Simulation summary

r2SCAN+rVV10 gives one Se atom on free-standing graphene with a four-atom hole (one C and its three neighbours) (remark: not checked against measurements; roughly relaxed, and needn't be a minimum or a saddle) an energy with respect to the isolated atom, constrained at the neck of the widest channel of -1.25 eV.
rev-vdW-DF2 on r2SCAN+rVV10 geometries gives one C atom on suspended graphene with a hexavacancy whose 6 rim carbons are each passivated by one H (remark: r2SCAN+rVV10 missed the one such barrier measured; changing places with one of the sheet's atoms may be far easier; partly strain, at r2SCAN+rVV10's lattice constant) an energy of the membrane-crossing transition state relative to the separated atom and sheet of -2.16 eV and an ETS for crossing the sheet vs an adatom on the pristine sheet of -0.82 eV.